GaInZnO4 [R3m, rhombohedral], substitutional Fe impurity at the Ga site (Fe_Ga), ordered model, charge +1, 4 unpaired electrons, no free-carrier scattering, 1e20 defects/cm³ | PBEsol (partly with r2SCAN force constants) + T-matrix and Boltzmann transport (remark: the same calculation in r2SCAN missed its lab check on dopants that give free carriers; the defect's scattering is probably a little low; leaves out scattering by the defect's spin or reorientation; the change in the bonds probably reaches beyond the atoms calculated; the real, disordered material conducts heat much less well) | mean phonon-defect scattering rate from the force-constant change alone (0.5 THz): 0.0048 ns⁻¹ | mean phonon-defect scattering rate from the force-constant change alone (1 THz): 0.061 ns⁻¹ | mean phonon-defect scattering rate from the force-constant change alone (1.5 THz): 0.27 ns⁻¹ | mean phonon-defect scattering rate from the force-constant change alone (2 THz): 0.88 ns⁻¹ | mean phonon-defect scattering rate from the force-constant change alone (3 THz): 12 ns⁻¹ | mean phonon-defect scattering rate from the force-constant change alone (4 THz): 17 ns⁻¹
aqueous cleavage of the Ti-N bond of Ti(OH)3-NHTi(OH)3 (a cluster model of the oxidised surface of a nitride of Ti) by two HF, 3 further explicit waters, etchant at 1 mol/L, its parts already together, a path on which the metal first binds the new group | PBE0-D3(BJ)/SMD//B3LYP-D4 (remark: this method missed its lab check; includes the metal's uptake of water; the metal may hold too few waters; forms with a further bridge, which can be much lower, were left out) | Gibbs energy of the reactant complex relative to the separated reactants (25 °C): -26.6 kJ/mol | Gibbs energy of the first transition state relative to the separated reactants (Ti-F forms and H transfer, 25 °C): -18.0 kJ/mol | Gibbs energy of the first intermediate relative to the separated reactants (with the bond whole and a new group other than water on the metal, 25 °C): -60.2 kJ/mol | Gibbs energy of the second transition state relative to the separated reactants (Ti-F forms, 25 °C): -43.1 kJ/mol | Gibbs energy of the second intermediate relative to the separated reactants (with the bond whole and a new group other than water on the metal, 25 °C): -87.3 kJ/mol | Gibbs energy of the product complex relative to the separated reactants (25 °C): -128.4 kJ/mol
wurtzite GaN with 4.17% Li and 8.33% Si on the cation sublattice, stress-free, one quasi-random Ga42Si4Li2N48 cell | r2SCAN+rVV10 | mean Bader charge of Ga: 1.67 e | mean Bader charge of Si: 3.15 e | mean Bader charge of Li: 0.87 e | mean Bader charge of N: -1.76 e
polar orthorhombic HfO2 [Pca21, orthorhombic], Hf vacancy defect (Vac_Hf), charge -3, spin 1/2, about C1 symmetry, nucleus: Hf with 7 O at 2.03 to 2.26 Å, 3.2 Å from the atom with the most spin | DD-PBE0 on HSE06 geometries (remark: this charge is never the stable one; the electron may be partly the host's own) | net spin on the atom (in its Voronoi cell): -0.003 electrons